When Li2NiIn (F-43m) is calculated with GGA-PBEsol, the enthalpy of formation is -0.21 eV per atom.